{"compound": "N vacancy near the pseudomorphic Al0.25Ga0.75N/GaN(0001) interface", "system": "4.2 Å deep in GaN from interface 1, the Ga-polar (0001) face of GaN in contact with Al0.25Ga0.75N, 4-fold Ga coordinated", "method": "DFT (r2SCAN)", "remark": "one site in one model; one charge is only metastable; the same calculation in HSE06 missed its lab check", "ε(+3/+2) − E_VBM, GaN [eV]": -0.06, "ε(+3/+1) − E_VBM, GaN [eV]": -0.08, "ε(+2/+1) − E_VBM, GaN [eV]": -0.10, "ε(+1/0) − E_VBM, GaN [eV]": 2.44, "ε(0/-1) − E_VBM, GaN [eV]": 2.59}
{"compound": "near-interface V_N, Si3N4 on the polar faces of GaN", "system": "1.2 Å into amorphous Si3N4 from interface 1 (Ga face, (0001), of GaN), site bonded to 1 Ga + 2 Si", "method": "TASK", "remark": "one site in one model; one charge is only metastable; the glass itself may hold the carrier; the same calculation in HSE06 missed its lab check", "ε(+3/+1) − E_VBM, GaN [eV]": 0.30, "ε(+2/+1) − E_VBM, GaN [eV]": -0.02}
{"compound": "an O vacancy near the interface of SiO2 on the polar faces of GaN", "system": "0.7 Å into the amorphous SiO2 from interface 1, the Ga face, (0001), of GaN against SiO2, at a site bonded to 2 Ga + 1 Si", "method": "DFT (r2SCAN)", "remark": "one site in one model; one charge is only metastable; the same calculation in HSE06 missed its lab check", "ε(0/-1) − E_VBM, GaN [eV]": 2.66}
{"compound": "O_i near the Al2O3/GaN(0001) interface", "system": "3.1 Å into the amorphous Al2O3 from interface 1, the Ga face, (0001), of GaN against Al2O3, bonded to 2 Al + 1 O at charge 0, bonded to 3 Al at charge -2", "method": "hybrid DFT (HSE06)", "remark": "one site in one model; this method missed its lab check", "ε(0/-2) − E_VBM, GaN [eV]": 1.04, "E_CBM(GaN) − ε(0/-2) [eV]": 2.17, "trap energy E_T − E_V for the 0/-2 transition, with respect to the a-Al2O3 valence band [eV]": 1.79, "conduction band minimum of amorphous Al2O3 minus the (0/-2) charge transition level [eV]": 3.65}